Computed values

crystal & space group & functional & remark & formation energy referenced to the P3m1 phases of Au$_3$Bi$_3$In$_2$Sn and Au$_3$Cu$_3$In$_2$Sn [meV per atom] \\
\hline
Au$_3$Cu$_2$BiIn$_2$Sn & P3m1 & LDA & doubtful: the cell and its end members may not have kept one structure & 55.32 \\